Simulation summary

strontium orthostannate (space group Pbam), substitutional In impurity at the Sn site, 1 in every 4 substituted by r2SCAN meta-GGA → lattice constant a 6.110 Å, lattice parameter b 10.06 Å, cell length c 3.400 Å, average nearest-neighbor distance at the 6-coordinate dopant site 2.215 Å, ΔV_atom/V_atom 0.820 %